Ca11C2N10 in P4_2/mnm, #136 by r2SCAN meta-GGA => shear modulus μ 31.6 GPa, Young's modulus of elasticity 83.3 GPa, Poisson's ratio σ 0.32, density 2.68 g cm⁻³, inverse volume compressibility 75.4 GPa, elastic anisotropy (universal index) 0.78
molybdenum trioxide in Pm-3m, #221 by r2SCAN meta-GGA => shear modulus μ 124 GPa, Young's modulus of elasticity 316 GPa, Poisson's ratio σ 0.27, density 4.39 g cm⁻³, inverse volume compressibility 232 GPa, elastic anisotropy (universal index) 2.6 [experiment: MoO3 (Pnma): density 4.69 g/cm³ (298 K)]
Rh9Y2La in R-3m, #166 by r2SCAN meta-GGA => shear modulus μ 49.7 GPa, Young's modulus of elasticity 136 GPa, Poisson's ratio σ 0.37, density 9.88 g cm⁻³, inverse volume compressibility 174 GPa, elastic anisotropy (universal index) 2.0
Cu3PdLa3 in Imm2, #44 by r2SCAN meta-GGA => shear modulus μ 13.2 GPa, Young's modulus of elasticity 36.5 GPa, Poisson's ratio σ 0.39, density 7.09 g cm⁻³, inverse volume compressibility 52.5 GPa, elastic anisotropy (universal index) 0.36
Bi4Au2Ba in P4_2/mnm, #136 by r2SCAN+rVV10 => shear modulus μ 14.5 GPa, Young's modulus of elasticity 40.2 GPa, Poisson's ratio σ 0.39, density 11 g cm⁻³, inverse volume compressibility 58.8 GPa, elastic anisotropy (universal index) 0.61
Heusler Ni2HfAl in Fm-3m by r2SCAN meta-GGA => shear modulus μ 49.9 GPa, Young's modulus of elasticity 137 GPa, Poisson's ratio σ 0.37, density 9.72 g cm⁻³, inverse volume compressibility 174 GPa, elastic anisotropy (universal index) 0.00
LaAl4 in I4/mmm by r2SCAN meta-GGA => shear modulus μ 29.1 GPa, Young's modulus of elasticity 77.0 GPa, Poisson's ratio σ 0.32, density 3.86 g cm⁻³, inverse volume compressibility 72.4 GPa, elastic anisotropy (universal index) 0.48 [experiment: density 4.08 g/cm³ (tetragonal, X-ray density)]
PtNi3Hf4 in Pmm2, #25 by r2SCAN meta-GGA => shear modulus μ 43.6 GPa, Young's modulus of elasticity 121 GPa, Poisson's ratio σ 0.38, density 13.5 g cm⁻³, inverse volume compressibility 168 GPa, elastic anisotropy (universal index) 5.3
Ti4ZrS8 in R-3m, #166 by r2SCAN meta-GGA => shear modulus μ 52.4 GPa, Young's modulus of elasticity 128 GPa, Poisson's ratio σ 0.22, density 3.65 g cm⁻³, inverse volume compressibility 75.5 GPa, elastic anisotropy (universal index) 0.44
Sc5RhZn4 in P4/mmm by r2SCAN meta-GGA => shear modulus μ 45.4 GPa, Young's modulus of elasticity 117 GPa, Poisson's ratio σ 0.29, density 5.41 g cm⁻³, inverse volume compressibility 91.4 GPa, elastic anisotropy (universal index) 1.4
Pt4Co3W2 in C2/m, #12 by r2SCAN meta-GGA => shear modulus μ 118 GPa, Young's modulus of elasticity 308 GPa, Poisson's ratio σ 0.31, density 17.6 g cm⁻³, inverse volume compressibility 264 GPa, elastic anisotropy (universal index) 0.76
Sr2InIrO6 in C2/m by r2SCAN meta-GGA => shear modulus μ 53.9 GPa, Young's modulus of elasticity 145 GPa, Poisson's ratio σ 0.35, density 7.31 g cm⁻³, inverse volume compressibility 157 GPa, elastic anisotropy (universal index) 0.65
Co4RhPd in F-43m by r2SCAN meta-GGA => shear modulus μ 82.5 GPa, Young's modulus of elasticity 219 GPa, Poisson's ratio σ 0.33, density 10.1 g cm⁻³, inverse volume compressibility 209 GPa, elastic anisotropy (universal index) 0.07
YScCu2Ga2 in P-3m1 by r2SCAN meta-GGA => shear modulus μ 63.3 GPa, Young's modulus of elasticity 156 GPa, Poisson's ratio σ 0.23, density 6.24 g cm⁻³, inverse volume compressibility 94.4 GPa, elastic anisotropy (universal index) 0.27
Cr2Mo in Fd-3m, #227 by r2SCAN meta-GGA => shear modulus μ 60.1 GPa, Young's modulus of elasticity 168 GPa, Poisson's ratio σ 0.40, density 8.57 g cm⁻³, inverse volume compressibility 273 GPa, elastic anisotropy (universal index) 4.3
CoMgBO4 in Pnma, #62 by r2SCAN+U => shear modulus μ 122 GPa, Young's modulus of elasticity 301 GPa, Poisson's ratio σ 0.24, density 4.35 g cm⁻³, inverse volume compressibility 186 GPa, elastic anisotropy (universal index) 0.28